We ran HSE06 on an O vacancy with Mg in place of Hf beside it near the interface of monoclinic HfO2(001) on amorphous SiO2 (m-HfO2 side of interface 1, defect-interface separation 0.2 Å) (remark: one site in one model; a metastable level; the defect moves or rebonds away from this site; a nearby site is lower; a lower state of another sort isn't counted; involves a charge at which the stack's own anions bond to each other; this method missed its lab check) and found that its trap energy above the monoclinic HfO2 valence band, +2/+1 transition is 3.15 eV.